DFT results

Crystal	System	Method	Remark	Result
amorphous indium-gallium oxide (1:2 In:Ga)	metal atom (of those within 4 Å) whose 1s level changes most at interstitial H (charge +1)	LAK ΔSCF on r²SCAN geometries	not checked against measurements; a learned potential made the glass; without the cell's charged background, about 0.2 eV higher per unit of positive charge; some sites include a lasting rearrangement of the glass	core-level Ga 2p binding-energy shift (relative to its element's mean in the defect-free film, mean over 21 sites where that is Ga) 0.24 eV; core-level Ga 2p binding-energy shift (relative to its element's mean in the defect-free film, lowest of 21 sites where that is Ga) -0.14 eV; core-level Ga 2p binding-energy shift (relative to its element's mean in the defect-free film, highest of 21 sites where that is Ga) 0.65 eV; core-level Ga 2p binding-energy shift (relative to its element's mean in the defect-free film, mean over the 11 sites where it's bonded to 4 O) 0.33 eV; core-level Ga 2p binding-energy shift (relative to its element's mean in the defect-free film, mean over the 10 sites where it's bonded to 5 O) 0.15 eV
a-InGaZnO4 model prepared by cooling at 270 K/ps	Ga atom (with a share of the trapped electrons; neighbours O at 1.84, 1.93 and 1.98 Å; nearest metal Zn at 2.71 Å; 1.69 Å from the defect) at an O vacancy holding one H (charge -1; as H on metal; the missing O was bonded to 1 In, 1 Ga and 2 Zn; nearest metals Ga at 1.7 Å, Zn at 1.9 Å, In at 2.1 Å, Zn at 2.2 Å and Zn at 3.4 Å)	LAK ΔSCF on r²SCAN geometries	not checked against measurements; a learned potential made the glass; metals trap two of the electrons, and in HSE06 such forms are almost never as stable as charge +1; without the cell's charged background, about 0.2 eV higher per unit of positive charge	core-level Ga 2p binding-energy shift (relative to its element's mean in the defect-free film) -0.53 eV
amorphous indium-gallium oxide (1:5 In:Ga)	Ga atom (with a share of the trapped electrons; neighbours O at 1.89, 1.90 and 1.92 Å; nearest metal In at 2.66 Å; 1.52 Å from the defect) at an O vacancy (charge 0; the missing O was bonded to 1 In and 2 Ga; nearest metals Ga at 1.5 Å, In at 1.8 Å, Ga at 2.3 Å, Ga at 3.2 Å and Ga at 3.4 Å)	r²SCAN ΔSCF	not checked against measurements; a learned potential made the glass	core-level Ga 2p binding-energy shift (relative to its element's mean in the defect-free film) -0.34 eV
gallium(III) arsenide	Re substituting for Ga (Re_Ga), charge 0, atom: Ga with 4 As at 2.45 to 2.48 Å, 4.0 Å from the defect	r²SCAN ΔSCF	such values missed their lab check, which had only other elements; one k-point can split like atoms by about 0.3 eV	core-level Ga 2p binding-energy shift (relative to the perfect crystal) -0.12 eV; initial-state part of the Ga 2p shift (relative to the perfect crystal) -0.05 eV; final-state (screening) part of the Ga 2p shift (relative to the perfect crystal) -0.07 eV
non-crystalline In–Ga–Zn oxide with [In]:[Ga]:[Zn] = 2:3:1	Ga atom (with a share of the trapped electrons; neighbours O at 1.93, 1.95 and 1.99 Å; nearest metal Zn at 2.51 Å; 1.77 Å from the defect) at an O vacancy with one H 3.9 Å away (charge -1; as H on metal; the missing O was bonded to 1 In, 2 Ga and 1 Zn; the metals nearest to the vacant site are Zn at 1.5 Å, Ga at 1.8 Å, Ga at 2.1 Å, Zn at 2.6 Å and In at 3.6 Å)	r²SCAN ΔSCF	not checked against measurements; a learned potential made the glass; metals trap two of the electrons, and in HSE06 such forms are almost never as stable as charge +1; without the cell's charged background, about 0.2 eV higher per unit of positive charge	core-level Ga 2p binding-energy shift (relative to its element's mean in the defect-free film) -0.98 eV
gallium(III) nitride	Ir in an interstitial position (Ir_i), charge +3, atom: Ga with 4 N at 1.81 to 2.10 Å and 1 Ir at 2.33 Å, 2.3 Å from the defect	r²SCAN ΔSCF	such values missed their lab check, which had only other elements	core-level Ga 2p binding-energy shift (relative to the perfect crystal) 1.99 eV; initial-state part of the Ga 2p shift (relative to the perfect crystal) 2.14 eV; final-state (screening) part of the Ga 2p shift (relative to the perfect crystal) -0.15 eV
amorphous In-Ga-Zn oxide (In:Ga:Zn = 1:4:1)	Ga atom (neighbours O at 1.82, 1.85, 1.88 and 1.88 Å; nearest metal Zn at 2.81 Å), defect-free, quenched sample 6	LAK ΔSCF on r²SCAN geometries	not checked against measurements; a learned potential made the glass	core-level Ga 2p binding-energy shift (relative to its element's mean in the defect-free film) -0.15 eV
non-crystalline In–Ga–Zn oxide with [In]:[Ga]:[Zn] = 5:1:6	Ga atom (neighbours O at 1.85, 1.86 and 1.91 Å; H at 1.55 Å; nearest metal Zn at 2.96 Å; 1.55 Å from the defect) at an O vacancy holding two H (charge 0; as one H on metal and a hydroxyl; the missing O was bonded to 2 In and 1 Ga; nearest metals Ga at 1.9 Å, In at 2.3 Å, In at 2.5 Å, Zn at 3.2 Å and Zn at 3.8 Å)	HSE06 ΔSCF on r²SCAN geometries	not checked against measurements; a learned potential made the glass; it may ionize in a larger cell	core-level Ga 2p binding-energy shift (relative to its element's mean in the defect-free film) 0.12 eV